DFT results

According to r²SCAN+U, tetragonal Ga2Mn5O8 (space group #82) has a total magnetic moment per atom of 0.00 μB per atom.

At the r²SCAN+D4 level, LuIr2Te4I3 (space group P-1) shows a total magnetic moment per atom of 0.00 μB per atom.

According to DFT-r2SCAN, hexagonal AsCoMn (space group #189) has a total magnetic moment per atom of 1.44 μB per atom.

At the DFT-HSE06 level, monoclinic Ba2Br2Mo2O7 (space group #12) shows a total magnetic moment per atom of 0.00 μB per atom.

According to DFT-r2SCAN, orthorhombic Ce2IrPt4Si3 (space group #72) has a total magnetic moment per atom of 0.00 μB per atom.

According to DFT-r2SCAN, TaRh2 (space group Pnma) has a total magnetic moment per atom of 0.00 μB per atom.

According to DFT-r2SCAN, hexagonal Pt3Sn4 (space group #194) has a total magnetic moment per atom of 0.00 μB per atom.

At the DFT-PBE level, orthorhombic Ni5Sc8Si7 (space group #38) shows a total magnetic moment per atom of 0.00 μB per atom.

At the DFT-PBE level, hexagonal BaGa2O4 (space group #182) shows a total magnetic moment per atom of 0.00 μB per atom.

At the r²SCAN+rVV10 level, orthorhombic Ba2S4Ti (space group #62) shows a total magnetic moment per atom of 0.00 μB per atom.

According to r²SCAN+U, orthorhombic AsFe3Li2O8 (space group #44) has a total magnetic moment per atom of 0.36 μB per atom.

According to DFT-r2SCAN, hexagonal CoMnS2 (space group #186) has a total magnetic moment per atom of 0.00 μB per atom.

According to DFT-PBE, monoclinic CuFe2N3Sr2 (space group #15) has a total magnetic moment per atom of 0.00 μB per atom.

At the DFT-PBE level, Ni6As (space group R-3) shows a total magnetic moment per atom of 0.14 μB per atom.

At the DFT-PBE level, OsSe2 (space group Pa-3) shows a total magnetic moment per atom of 0.00 μB per atom.

According to DFT-PBE, tetragonal Sn (space group #96) has a total magnetic moment per atom of 0.00 μB per atom.

According to optB86b-vdW, orthorhombic Br5LaSn (space group #38) has a total magnetic moment per atom of 0.00 μB per atom.

According to DFT-r2SCAN, Nb6Co4Al3 (space group C2/m) has a total magnetic moment per atom of 0.00 μB per atom.

At the DFT-r2SCAN level, orthorhombic Cl2Cu (space group #61) (remark: the magnetic order is undecided) shows a total magnetic moment per atom of 0.00 μB per atom.

According to DFT-r2SCAN, ScBN2 (space group R-3m) has a total magnetic moment per atom of 0.00 μB per atom.

According to DFT-r2SCAN, rhombohedral O5SrYb4 (space group #166) has a total magnetic moment per atom of 0.00 μB per atom.

At the DFT-r2SCAN level, Pt4Sn6Sb3Te3 (space group R3) shows a total magnetic moment per atom of 0.00 μB per atom.

According to DFT-r2SCAN, NaLiSn2S5 (space group Ama2) has a total magnetic moment per atom of 0.00 μB per atom.

According to DFT-r2SCAN, tetragonal Nb4PRh (space group #97) has a total magnetic moment per atom of 0.00 μB per atom.

At the r²SCAN+U level, orthorhombic Ca2Fe2O5 (space group #31) shows a total magnetic moment per atom of 0.00 μB per atom.

At the r²SCAN+rVV10 level, Cs2PtO2 (space group I4/mmm) shows a total magnetic moment per atom of 0.00 μB per atom.

According to DFT-r2SCAN, tetragonal BaCu2LaO5 (space group #123) has a total magnetic moment per atom of 0.00 μB per atom.

According to r²SCAN+D3, SiH2F2 (space group P21/c) has a total magnetic moment per atom of 0.00 μB per atom.

According to DFT-r2SCAN, MnHfF6 (space group R-3) has a total magnetic moment per atom of 0.00 μB per atom.

At the DFT-PBE level, HfOF2 (space group Pca21) shows a total magnetic moment per atom of 0.00 μB per atom.

At the r²SCAN+U level, triclinic CuF6Ti (space group #2) shows a total magnetic moment per atom of 0.00 μB per atom.

According to r²SCAN+rVV10, hexagonal CsPaSe3 (space group #194) has a total magnetic moment per atom of 0.00 μB per atom.